Calculated properties

Compound  System  Theory  Remark  Result
Fm-3m ZrN(100) on I23 Bi12GeO20(100)  -  r2SCAN+rVV10  -  shortest interfacial contact distance 1.96 Å
Sn(110) (I4₁/amd)/TiSi₂(001) (Fddd)  -  r2SCAN+rVV10  -  work of separation W_sep 1.65 J m⁻²; shortest interfacial contact distance 2.66 Å; work function difference (Sn minus TiSi₂) 0.87 eV
SiC(110) (F-43m)/BN(110) (F-43m)  -  r2SCAN+rVV10  -  work of separation W_sep 1.83 J m⁻²; shortest interfacial contact distance 1.62 Å; interfacial dipole -0.09 eV
MgAl₂O₄(110) (Fd-3m)/NiAl(110) (Pm-3m)  -  r2SCAN+rVV10  this method missed its lab check  film's static dielectric constant along the surface normal 7.92
Lu(0001) (P6₃/mmc)/SiC₂N₄(111) (Pn-3m)  -  r2SCAN+rVV10  -  shortest interfacial contact distance 2.30 Å; interfacial dipole 0.21 eV
ZnTe/AlAsSb (Sb content 81.25%) interface, strained to GaSb (110)  -  HSE06+SOC  -  VBO (ZnTe − AlAs₀.₁₈₇₅Sb₀.₈₁₂₅) -0.334 eV; computed energy gap of ZnTe 1.953 eV; computed energy gap of AlAs₀.₁₈₇₅Sb₀.₈₁₂₅ 1.489 eV
Rh(001) on In2O3(110) (bixbyite structure)  -  r2SCAN+rVV10  -  equilibrium interface separation d_eq 1.57 Å
arsenic replacing silicon at the interface between CoSi₂(001) and Si(001), with half a layer of cobalt  impurity sheet density 1.69×10¹⁴ cm⁻²  DFT (r2SCAN)  a nearly equal site gives another shift; the contact is strongly strained; an idealized interface; this method failed its lab check  energy with respect to the main interfacial site when replacing Si in the silicon interior 0.71 eV; energy at the substitutional site in the seventh Si atomic layer relative to the main interface site 0.60 eV; dopant energy on the Si lattice site in the third Si atomic layer from the interface, relative to the primary interface site 0.19 eV; energy for Si-site substitution in the second atomic layer of Si with respect to the main interfacial site 0.06 eV; site preference energy for Si substitution in the interface, measured from the main interface site 0.24 eV; energy on the substitutional site in the first atomic layer of Si relative to the main interface site 0.00 eV
InP(110) (F-43m)/CdSnP₂(110) (I-42d)  -  r2SCAN+rVV10  -  ideal work of separation 1.64 J m⁻²; shortest interfacial contact distance 2.52 Å; interfacial dipole -0.04 eV
Mg₂SiO₄(101) (Pnma)/Ba₂ZnN₂(001) (I4/mmm) interface  -  r2SCAN+rVV10 with HSE06 band edges  -  VBO (Mg₂SiO₄ − Ba₂ZnN₂) -3.25 eV; CBO (Mg₂SiO₄ − Ba₂ZnN₂) 2.34 eV
Mn3Ni on amorphous ZrO2  -  r2SCAN with HSE06 band edges  a learned potential made the glass; doubtful  p-type SBH 3.628 eV
monolayer PtSe2 on Cu(100)  -  r2SCAN+rVV10  -  unrelaxed work of separation W_sep 1.271 J m⁻²; interfacial separation d_int 2.232 Å; contact work function 4.683 eV; vacuum-level shift ΔE_vac upon sheet adsorption 0.220 eV
YIn₃ deposited on β-Ga₂O₃(001)  -  DFT (r2SCAN)  -  interface energy per unit area -2.15 J m⁻²
film of a-Ta₀.₉Sm₀.₁O₂.₄ on monolayer WS₂  -  DFT (r2SCAN)  a learned potential made the glass; this method failed its lab check  dielectric film density 6.884 g/cm³; electronic dielectric constant of the gate insulator 3.879
P21/c LaTaO4(100) on P63/m Si3N4(10-10)  -  r2SCAN+rVV10  -  work of separation W_sep 2.35 J m⁻²; shortest interfacial contact distance 1.69 Å; interfacial dipole -2.93 eV
Pm-3m YbIn(110) on Fd-3m C(110)  -  r2SCAN+rVV10  -  shortest interfacial contact distance 2.27 Å